When N_i near the SiO2/Si3N4 interface (1.1 Å into the amorphous SiO2 from interface 2, bonded to 1 N + 1 Si at charge +1, bonded to 3 Si at charge -3, Fermi level at the VBM of amorphous Si3N4, against N2 molecules) is calculated with HSE (remark: one site in one model; not checked against measurements), the formation energy for a defect charge of 0 is 3.54 eV and the formation energy for a defect charge of -1 is 4.06 eV.

We ran optB88-vdW//rev-vdW-DF2 on Me-amd adsorbed on Al/Ru-terminated RuAl(110) (Me-amd: N,N'-dimethylacetamidinate) (remark: the same calculation in rev-vdW-DF2 missed its lab check) and found that its ΔEf (vs. CH4(g), NH3(g), H2(g)) is 2.71 eV.

We ran HSE on oxygen vacancy near the a-ZrO2/a-SiO2 interface (0.3 Å from interface 2 in a-SiO2, coordinated by 1 Si and 2 Zr, EF at the a-ZrO2 VBM, chemical potential referenced to O2 molecules) (remark: one site in one model; includes a wider rearrangement of the stack; not checked against measurements) and found that its formation energy for a defect charge of +2 is -2.67 eV.

When Ru(PhEt) adsorbed on Ru(10-15) precovered with 13.3 O per nm² (1.35 nm² cell, PhEt: ethylbenzene) is calculated with RPBE//rev-vdW-DF2 (remark: the same calculation in rev-vdW-DF2 missed its lab check on clean surfaces; the search may have missed a lower arrangement of the layer), the formation energy relative to Ru(s), CH4(g) and H2(g) is 9.19 eV.

We ran rev-vdW-DF2 on adsorbed CH2C on θ-CuAl2(101) with mixed Al/Cu termination (remark: this method missed its lab check; the surface itself rearranges) and found that its ΔE_form (ref. CH4(g) and H2(g)) is 2.82 eV.

When H at an interstitial site near the interface of nitrided SiO2 on 4H-SiC(11-20) (1.4 Å into the amorphous SiO2 from interface 1, bonded to 1 N at charge +1, bonded to 1 Si at charge -1, Fermi level at the VBM of 4H-SiC, against H2 molecules) is calculated with HSE (remark: one site in one model; the H stays a proton, with its electrons on the stack's own atoms; not checked against measurements), the formation energy for a defect charge of 0 is 2.11 eV.

We ran HSE on one H sitting in an O vacancy of amorphous In-W oxide having In:W = 5:1 (mean over 4 sites with 4 In around the site, Fermi level at the conduction band minimum, against ½O2 and ½H2) (remark: a learned potential made the glass; not checked against measurements; single trapped electrons weren't searched, and may be lower in hybrids; some of its traps are shallow in r2SCAN, and may ionise in a larger cell) and found that its energy of formation for charge state -1 is 3.73 eV.

When adsorbed SiBrCl on Si-terminated Mo5Si3(110) is calculated with rev-vdW-DF2 (remark: this method missed its lab check), the ΔE_form (ref. HCl(g), SiH4(g), HBr(g), H2(g)) is -2.81 eV.